Simulation summary

Calculations on the (010) surface of PbCdSn2Te4 [C2/m] (11.1 Å film) with N12 yield an EA of 3.78 eV. With LDA+U, we obtain for a Hf dopant on a Bi site in tetragonal zircon BVO (1 out of 6) a calculated widest gap in the density of states around EF of 2.155 eV and a calculated gap between the highest occupied and lowest unoccupied levels of 0.208 eV. With PBEsol, we obtain for Cd3HgS3Se [Cm] a harmonic average of the effective mass of holes over crystal directions of 0.162 m₀, a modulus of rigidity (Hill average) of 16.21 GPa, an isotropic Young's modulus in the Voigt–Reuss–Hill (VRH) scheme of 44.49 GPa, a νH of 0.372 and a polycrystalline longitudinal sound velocity of 3.721 km s⁻¹. With r2SCAN, we obtain for a (010)-cut slab of TiVO4 (titanium vanadium oxide) (approximately 8 Å in thickness, {100}-oriented in the parent tetragonal frame, sulfur in place of the outermost oxygen) an ionization energy of 5.31 eV.